Formula; Case; Functional; Remark; Average formation energy per adsorbate at a coverage of 0.8 nm⁻², relative to bulk Cu and gas-phase CH4 and H2 [eV]; Average formation energy per adsorbate at a coverage of 1.6 nm⁻², relative to bulk Cu and gas-phase CH4 and H2 [eV]; Average formation energy per adsorbate at a coverage of 2.4 nm⁻², relative to bulk Cu and gas-phase CH4 and H2 [eV]; Average formation energy per adsorbate at a coverage of 3.2 nm⁻², relative to bulk Cu and gas-phase CH4 and H2 [eV]; Average formation energy per adsorbate at a coverage of 4.1 nm⁻², relative to bulk Cu and gas-phase CH4 and H2 [eV]; Average formation energy per adsorbate at a coverage of 4.9 nm⁻², relative to bulk Cu and gas-phase CH4 and H2 [eV]
adlayer of CuCp on Al/Cu-terminated η2-CuAl(001) (axes b < c < a); surface cell area 1.23 nm²; r2SCAN+rVV10//rev-vdW-DF2; not checked against measurements; 5.90; 5.95; 5.95; 5.96; 6.40; 6.62